DFT results

formula  functional  remark  bond dissociation energy D_0 [eV]
gas-phase dissociation Ga(C5Me5) → Ga + C5Me5  B2GP-PLYP-D3(BJ)//ωB97X-D3(BJ)  not checked against measurements  3.55
the gas-phase dissociation ZnEt(iPr) → Zn(iPr) + C2H5  r²SCAN-D4//ωB97X-D3(BJ)  not checked against measurements  2.47